Calculated properties

We ran DFT-r2SCAN on Rb2Li2ZrTe4 (C2) and found that its lattice constant a is 6.675 Å, its lattice parameter b is 14.78 Å and its c is 6.658 Å.